reaction Ru(EtCp)2(g) + SiH3N(CH3)2(g) → RuSi(s) + 2 cyclo[C(CHCH3)CHCHCHCH](g) + CH3NCH2(g) + 3 H2(g) | ωB97M(2) with measured sublimation enthalpies and rev-vdW-DF2's formation energy of the solid (remark: the same calculation in ωB97M-V missed its lab check) | heat of reaction at 298 K (ΔH) 3.28 eV
amorphous InGaZnO_x (In/Ga/Zn molar ratio 1/4/1), O atom (bonded to 3 Ga; 2.69 Å from the defect) at an O vacancy holding one H (charge -1; as H on metal; the missing O was bonded to 1 In and 2 Ga; nearest metals Ga at 1.4 Å, In at 1.9 Å, Ga at 2.1 Å, In at 3.4 Å and Ga at 3.5 Å) | DFT-r2SCAN (remark: not checked against measurements; a learned potential made the glass; metals trap two of the electrons, and in HSE06 such forms are almost never as stable as charge +1; without the cell's charged background, about 0.2 eV higher per unit of positive charge; with the core hole its sign may differ) | O 1s binding energy shift without final-state effects, relative to the O average in the defect-free film 0.14 eV | O 1s binding energy shift in the initial-state approximation, relative to the same atom without the defect -0.28 eV
vacuum-separated ZrO2 (010) slab containing 2 cation planes and constructed from the non-centrosymmetric orthorhombic structure (space group Pca2_1), bare slab, in-plane cell relaxed, areas taken before relaxation, polar axis [001] | r2SCAN on r2SCAN+rVV10 geometries (remark: not checked against measurements) | energy of the parent bulk crystal relative to the bulk monoclinic (P21/c) phase 50.0 meV per cation
amorphous SiO2 film surface with an areal OH density of 4.1/nm², MoO2Cl2 adsorbed on a full inhibitor layer of pivalic acid (bound by tBuCOOH + OH* → C5H9O2* + H2O; 2.8 per nm²), less one molecule per cell,, 1.45 nm² of surface per supercell | optB88-vdW//r2SCAN+rVV10 (remark: not checked against measurements; one patch of a glass that a learned potential made; the slab has a lower form) | energy change on adsorption of the intact molecule (negative if bound) -0.74 eV
monoclinic InGaZnO4 (space group P2/m, No. 10), phosphorus incorporated on the oxygen sublattice (PO), cation-ordered structure, O site coordinated by 2 Ga + 2 Zn (mean distance 2.03 Å), total magnetic moment 1 μB for q = +2 and 0 μB for q = +1 | DD-r2SCAN (remark: one charge is never the lowest (negative U)) | configuration-coordinate difference ΔQ between the q = +2 and q = +1 equilibrium geometries 3.33 amu^½ Å | maximum ionic displacement between the +2 and +1 charge states 0.15 angstrom
amorphous LaAlO3, reaction La-O + NH3 → La-NH2 + H-O of one molecule with one La-O bond, at one 2.28 Å bond picked for a low transition state, with the attacked La bonded to 6 O, and the leaving O to 3 La at angles of 103° and 114° to the bond | r2SCAN on r2SCAN+rVV10 geometries (remark: barely checked against measurements; a learned potential made the glass; other bonds change too; probably about 0.2 eV too low, to judge by coupled cluster on molecules; the search is unsure in glasses with a metal; the attacked bond doesn't fully break) | transition state energy ETS (referenced to the free gas and pristine glass) -0.06 eV | barrier height from the molecule's lowest-energy configuration adjacent to the bond 0.54 eV
an extra B atom in amorphous W2N, relaxed from the largest voids, mean over sites | RPBE on r2SCAN geometries (remark: not checked against measurements; a learned potential made the glass; the glass settled further at some sites) | E_sol (ref. bulk B) 0.29 eV
monoclinic HfO2(010) between TiN(001) electrodes, N atom (bonded to 6 Ti at 2.02 to 2.16 Å; 3.4 Å from the defect's centre; 2.1 Å into the electrode from the electrode's outer plane) at interstitial H (3.1 Å into the electrode from the electrode's outer plane) in a stack | PBEsol ΔSCF on r2SCAN geometries (remark: atoms' shifts narrowly missed their lab check; one small model of the interface; the stack has a lower, rebuilt form) | N 1s core-level binding energy referenced to EF and calibrated against one experimental peak 397.44 eV | N 1s CLS vs. the average BE in the defect-free electrode interior 0.18 eV | initial-state N 1s CLS vs. the mean electrode-interior line without the defect 0.12 eV | final-state contribution to the N 1s core-level shift relative to the mean line inside the electrode without the defect 0.06 eV
the aqueous cleavage of the Si-O bond of Si(OSi(OH)3)2(OH)-OSi(OH)3 (a cluster model of SiO2) by HF2⁻, 3 further explicit waters, etchant at 1 mol/L, associative path | ωB97M-V/C-PCM//B3LYP-D4 (remark: this method missed its lab check) | activation free energy at 25 °C (largest rise from the reactants or any earlier minimum) 53.0 kJ/mol | log10(k_Eyring/s⁻¹) per bond at 25 °C with 1 mol/L etchant 3.5
gas-phase dissociative ionization e⁻ + TiCpMe3 → TiMe3⁺ + Cp + 2 e⁻ | PBE0-D3(BJ)//ωB97X-D3(BJ) (remark: not checked against measurements) | thermochemical threshold at 0 K 10.56 eV
TiN (space group Fm-3m), free-standing 0.59 nm diameter [100] nanowire, 12 atoms per repeat, as Ti6N6 | DFT-r2SCAN (remark: this method missed its lab check on elements' work functions) | work function Φ 2.59 eV
gaseous Ni(EtCp)H⁺, cation of: (ethylcyclopentadienyl)hydridonickel | ωB97M-V//ωB97X-D3(BJ) | lowest-energy spin multiplicity 2
tetragonal (P42/nmc) ZrO2 with Si on 6.25% of the cation sites, clamped to the polar phase's (111) plane at +2% biaxial strain, in its own lowest orientation, one quasi-random Zr30Si2O64 cell | DFT-r2SCAN (remark: the same calculation in r2SCAN+rVV10 missed its lab check; the tetragonal cell is distorted, and is tetragonal only on average) | direction-averaged clamped-strain static permittivity 30.0 | out-of-plane static permittivity at fixed strain, fourfold axis about 55° from the film normal 25.7 | smallest eigenvalue of the static εr tensor at zero strain change 21.7 | middle eigenvalue of the static dielectric tensor at fixed strain 29.1 | largest principal static εr at constant strain 39.2
the reaction CH3CH2CHC* → CH2CH2CHC* + H* on Ru(0001) | harmonic transition-state theory on rev-vdW-DF2 (remark: this method missed its lab check on barriers) | log10 of the forward rate coefficient in s⁻¹ at 200 °C 6.8 | log10 of the forward rate coefficient in s⁻¹ at 300 °C 7.8 | log10 of the forward rate coefficient in s⁻¹ at 400 °C 8.5 | common logarithm of the rate constant of the back reaction in s⁻¹ per site, at 300 °C and unit coverages 6.4
hexagonal La2O3 (space group P-3m1, No. 164), oxygen self-interstitial (O_{i}), charge -1, spin 1/2, about C2h symmetry, nucleus: La with 7 O at 2.35 to 2.72 Å, 4.82 Å from the atom with the most spin, mean of 2 alike | r2SCAN on HSE06 geometries (remark: this charge is never the stable one; the isotropic part lacks core polarization) | isotropic hyperfine constant a_iso of ¹³⁹La 45.9 MHz | ¹³⁹La dipolar hyperfine term A_dip (A∥ = A_iso + 2A_dip) 8.47 MHz
aqueous-phase SiCl(OH)2-Cl, unreacted, with the bond to be attacked shown as a dash | ωB97M-V/SMD//B3LYP-D4 | WBI of the Si–Cl bond to the leaving group 0.86 | charge of the central Si in Knizia's intrinsic atomic orbital scheme 1.62 e | charge of the departing Cl atom in the intrinsic atomic orbital basis -0.35 e | highest occupied molecular orbital (HOMO) energy -11.418 eV | E_LUMO (possibly a diffuse state) 0.507 eV
amorphous InGaZnO_x (In/Ga/Zn molar ratio 3/2/1), O atom (bonded to 3 In and 1 Zn at 2.02 to 2.30 Å), defect-free quenched configuration #1 | DFT-r2SCAN (remark: such values missed their lab check; a learned potential made the glass; the sign means little, as η is near 1) | ¹⁷O quadrupolar coupling constant C_Q 2.08 MHz | asymmetry parameter η of the electric field gradient tensor 0.95
bare (110) face of tungsten, reaction [C4H11O3P]* + Ru(tmm)(CO)3 → [C4H11O3P]Ru(tmm)(CO)2* + CO (Ru(tmm)(CO)3 = tricarbonyl(trimethylenemethane)ruthenium) at a full inhibitor layer of butylphosphonic acid (bound by BuPO3H2 → PC4H10O3* + ½ H2; 5.4 per nm²), less one molecule per cell,, 1.48 nm² surface unit cell, gas-phase pressure of 10 Pa | transition-state theory on r2SCAN+rVV10 (remark: not checked against measurements; a structure isn't fully relaxed; from a constrained structure, not a true saddle; the final products' energy is unknown; the reference layer relaxed to a lower form; with estimated vibrations) | log10 of the net rate per site in s⁻¹ at 150 °C, ignoring competing reactions -46.2 | log10 of the net rate per site in s⁻¹ at 250 °C, ignoring competing reactions -38.1 | log10 of the net rate per site in s⁻¹ at 350 °C, ignoring competing reactions -32.4
amorphous InGaZnO_x (In/Ga/Zn molar ratio 2/1/1), Zn atom (bonded to 4 O; 2.72 Å from the defect) at an O vacancy (charge +2; the missing O was bonded to 3 In; nearest metals In at 2.2 Å, In at 2.5 Å, Ga at 2.7 Å, Zn at 2.7 Å and Zn at 2.8 Å) | LAK on r2SCAN geometries (remark: such values missed their lab check; a learned potential made the glass; includes a lasting rearrangement of the glass) | C_Q(⁶⁷Zn) 28.1 MHz
gas-phase ion-pair formation e⁻ + Nb(OEt)5 → Nb(OEt)4⁺ + OEt⁻ + e⁻ | PBE0-D3(BJ)//ωB97X-D3(BJ) (remark: not checked against measurements) | thermochemical threshold at 0 K 6.93 eV
reaction Al(C2H5)(EtCp)* → Al(C2H5)* + (EtCp)* on Al/Co-terminated CoAl(110) | harmonic transition-state theory on optB88-vdW//rev-vdW-DF2 (remark: the same calculation in rev-vdW-DF2 missed its lab check on barriers; the program warned about an electronic state; the saddle has no imaginary mode on a rigid slab) | log10 of the forward rate coefficient in s⁻¹ at 200 °C 7.7 | log10 of the forward rate coefficient in s⁻¹ at 300 °C 8.7 | log10 of the forward rate coefficient in s⁻¹ at 400 °C 9.4
amorphous InGaZnO_x (In/Ga/Zn molar ratio 2/1/2), O atom (neighbours Ga at 1.81 Å (which has 4 O), Ga at 1.85 Å (4 O), Zn at 1.95 Å (4 O)), quenched structure 1, no defects, broadening of 1 eV, energy axis shifted so the ZnO peak matches experiment | LAK with a full core hole on r2SCAN geometries (remark: such values missed their lab check; a learned potential made the glass) | onset energy of the oxygen K-edge NEXAFS spectrum at the 0.25 Mb level 532.76 eV | spectral centroid Ec of the oxygen K-edge absorption in the range 528 to 548 eV 538.86 eV | position of the 1st of 3 absorption peaks at the O K edge 534.4 eV | O K-edge photoabsorption peak location (no. 2 of 3) 536.7 eV | photon energy at the 3rd of 3 O K-edge absorption maxima 543.7 eV
gaseous i-C3F7I, name: heptafluoro-2-iodopropane | ωB97M-V//ωB97X-D3(BJ) | I 5p character of the vertically ionized orbital 96 % | rms radius of the orbital vacated by ionization without geometry relaxation 1.5 angstrom
monoclinic As2Se3 (space group C2/m, No. 12), ruthenium incorporated on the arsenic sublattice (RuAs), 4i site, CN = 6 (Se), d_avg = 2.68 Å, each μ equal to that of the pure element | rev-vdW-DF2 with HSE06 band edges (remark: not checked against measurements) | defect formation energy at mid-gap 0.07 eV | stable charge state q at midgap EF 0.00 e
elementary step cyclo[C(CH2CH3)(O)CHCHCHCH]* → (EtCp)* + O* over Rh(111) | optB88-vdW//rev-vdW-DF2 (remark: the same calculation in rev-vdW-DF2 missed its lab check) | Ea from the adsorbed reactant 0.38 eV
amorphous InGaZnO_x (In/Ga/Zn molar ratio 2/2/1), Zn atom (bonded to 4 O; 4.00 Å from the defect) at interstitial H (charge -1; as a hydroxyl; nearest metals Ga at 2.3 Å, In at 2.4 Å, In at 2.4 Å, Zn at 2.5 Å and Ga at 2.5 Å) | DFT-r2SCAN (remark: such values missed their lab check; a learned potential made the glass; it may ionize in a larger cell; metals trap two of the electrons, and in HSE06 such forms are almost never as stable as charge +1) | C_Q(⁶⁷Zn) -23.6 MHz | asymmetry parameter η of the electric field gradient tensor 0.81
a regular O atom (as a self-trapping site) near the interface of amorphous HfO2 on amorphous In3GaZn2O8, 5.3 Å into the amorphous HfO2 from interface 2, at a site bonded to 2 Hf | DFT-HSE06 (remark: one site in one model; shallow levels aren't counted; the carrier is trapped on other atoms nearby) | stable charge state q at EF = EV (amorphous In3GaZn2O8) 1 e | defect charge state with the Fermi level at the conduction band edge of amorphous In3GaZn2O8 0.00 e
elementary step cyclo[C(CHCH2)CHCHCHCHCH]* → cyclo[C(CHCH)CHCHCHCHCH]* + H* on the Mo(111) surface | RPBE//rev-vdW-DF2 (remark: not checked against measurements) | ΔE_rxn (species adsorbed separately) 0.09 eV
beta-Ga2O3 (space group C2/m), interstitial Ga, charge +2, spin 1/2, about Cs symmetry | DFT-HSE06 (remark: this charge is never the stable one) | total net spin on gallium atoms 0.51 electrons | total net spin on oxygen atoms 0.49 electrons
Ti(N(CH3)2)4 adsorbed on Si-terminated TiSi(210) (axes b < c < a) | optB88-vdW//rev-vdW-DF2 (remark: the same calculation in rev-vdW-DF2 missed its lab check; some starts fell apart, so it may be short-lived) | adsorption energy ΔE_ads (exothermic negative) -2.05 eV | reaction energy to form it from solid titanium and gaseous CH4, NH3 and H2 3.41 eV
hydroxylated m-HfO2(-111) with 2.3 terminal and 2.3 bridging OH groups per nm², band of the bend of OH bonded to two Hf (mixed with the Hf-O stretch of OH bonded to two Hf; the 4th highest in wavenumber of 5 such; one mode per cell) at the reacting site after the step O-H* + HfCl4 → O-HfCl3* + HCl, computational cell 1.3 nm² in area | r2SCAN+rVV10 (remark: the product may have lower forms; less sure, as it couples to atoms that were held) | proportion of the band due to the named motion 51 %
aqueous conversion of [CrCl(H2O)4]⁺ (square pyramidal, quintet) to [CrCl(H2O)3]⁺ (square planar, quintet), reaction balanced with liquid water | PBE0-D3(BJ)/SMD//B3LYP-D4 with no outer waters (remark: not checked against measurements) | standard free energy change ΔG° at 25 °C 8.0 kJ/mol